DFT results

1. Ga₄Nb₂La in I4/mmm, No. 139: DFT (r2SCAN) product of resistivity and electron mean free path along the least favourable axis 24.2 ×10⁻¹⁶ Ω m²
2. RhTa in P4/mmm, No. 123: DFT (r2SCAN) product of resistivity and electron mean free path along the least favourable axis 6.33 ×10⁻¹⁶ Ω m²
3. AlCo₃ in Cmcm, No. 63: DFT (r2SCAN) product of resistivity and electron mean free path along the least favourable axis 10.2 ×10⁻¹⁶ Ω m², transport spin polarisation 76 %
4. Cm₂Tl₃Pb₃ in Pmmm, No. 47: DFT (r2SCAN) product of resistivity and electron mean free path along the least favourable axis 18.3 ×10⁻¹⁶ Ω m²
5. Zn₂Rh₃W in P4/mmm, No. 123: DFT (r2SCAN) product of resistivity and electron mean free path along the least favourable axis 15.4 ×10⁻¹⁶ Ω m²
6. Ge₅Te₆ in C2/m, No. 12: r2SCAN+rVV10 product of resistivity and electron mean free path along the least favourable axis 21.8 ×10⁻¹⁶ Ω m²
7. CaMgZn11 in C2/m: DFT (r2SCAN) product of resistivity and electron mean free path along the least favourable axis 16.3 ×10⁻¹⁶ Ω m²
8. Ir₂NbHfCa in I4̄m2, No. 119: DFT (r2SCAN) product of resistivity and electron mean free path along the least favourable axis 20.4 ×10⁻¹⁶ Ω m²
9. SnInAg₅ in P4/mmm, No. 123: DFT (r2SCAN) product of resistivity and electron mean free path along the least favourable axis 10.5 ×10⁻¹⁶ Ω m²
10. AlPtPd in Pnma, No. 62: DFT (r2SCAN) product of resistivity and electron mean free path along the least favourable axis 24.7 ×10⁻¹⁶ Ω m²
11. Pd2SbTe2 in C2/m: DFT (r2SCAN) product of resistivity and electron mean free path along the least favourable axis 21.0 ×10⁻¹⁶ Ω m²
12. Co3Ni in P21/m: DFT (r2SCAN) product of resistivity and electron mean free path along the least favourable axis 9.79 ×10⁻¹⁶ Ω m², transport spin polarisation 73 %